Crystal	Space group	Case	Functional	Remark	Result
orthorhombic MnPd2	Pnma	(0 1 3) surface	r2SCAN meta-GGA	-	CO adsorption energy (r2SCAN) -1.92 eV
Mn3FeCo4	P4/mmm	-	r2SCAN meta-GGA	-	calculated band gap 0.00 eV
LiMoO2	P-1	-	r2SCAN meta-GGA	-	bulk modulus 164 GPa
tetragonal K2HgGeTe4	I-42m	-	r2SCAN+rVV10	-	average volume per atom 32.7 Å³/atom
tetragonal ZrGa	I41/amd	(0 0 1) surface	r2SCAN meta-GGA	-	CO adsorption energy (r2SCAN) -1.90 eV
orthorhombic GdDyC4	Cmmm	-	r2SCAN meta-GGA	4f moments left out	net magnetization 0.00 μ_B/atom
triclinic Sr7CuRu8F48	P1	-	r2SCAN meta-GGA	the magnetic order is undecided	largest local moment 1.19 μ_B; saturation magnetization 0.07 T; E(lowest non-FM order) − E(FM) 0.0 meV per magnetic atom
MgPtO3	R3c	-	G₀W₀@r2SCAN, before the exciton	-	one-shot GW bandgap before subtracting the exciton binding energy 2.69 eV
rhombohedral SrPm4S5	R-3m	-	r2SCAN meta-GGA	4f levels left out	calculated band gap 0.00 eV
K2CaPbO4	P2/m	-	r2SCAN+rVV10	-	average volume per atom 15.5 Å³/atom
monoclinic Y5HfN4	C2/m	-	r2SCAN meta-GGA	-	net magnetization 0.00 μ_B/atom
tetragonal Fe2Zn5	P4/mbm	-	r2SCAN meta-GGA	-	volumetric mass density 7.50 g/cm3; energy above the convex hull of competing phases 50 meV/atom; cohesive energy of the solid 2.36 eV atom⁻¹; DOS at E_F 0.42 per eV per atom
hexagonal Ba3ZrRu2O9	P63/mmc	(20-21) surface	r2SCAN meta-GGA	-	surface energy per unit area 1.29 J m⁻²
monoclinic Mn2NbS6	C2/m	-	HSE06 hybrid DFT	-	calculated band gap 0.00 eV
monoclinic CdC6O4N2H2	P21/c	(1 0 -1) surface	r2SCAN+rVV10	-	ionisation energy 6.74 eV
YPd6Si4	P-6m2	(20-21) surface	r2SCAN meta-GGA	-	surface energy per unit area 1.29 J m⁻²
tetragonal Cu2FeSiSe4	I-42m	-	r2SCAN meta-GGA	-	E_form -0.38 eV atom⁻¹
monoclinic SrPt2As2	P21/c	(0 0 1) surface	r2SCAN meta-GGA	-	surface energy per unit area 0.65 J m⁻²
monoclinic Sr2BeN2	C2/m	-	the study of doping limits (r2SCAN, against HSE06's band edges)	-	n-type doping limit below the conduction band minimum -0.38 eV
rhombohedral Ag7In6	R-3m	(0001) surface	r2SCAN meta-GGA	-	WF 4.17 eV
monoclinic In2TeSe2	Cc	-	r2SCAN+rVV10	-	bulk modulus 28 GPa
monoclinic CsErW2O8	C2/c	-	r2SCAN meta-GGA	-	volumetric mass density 8.12 g/cm3; energy above the convex hull of competing phases 5 meV/atom
Bi2WO6	Pca21	Co on Bi's site	the study of a defect (r2SCAN, against HSE06's band edges)	-	defect formation energy E_f (E_F at midgap, most favorable chemical potentials) 1.87 eV
monoclinic Pd7Se2	P21/c	-	r2SCAN meta-GGA	-	E_form -0.17 eV atom⁻¹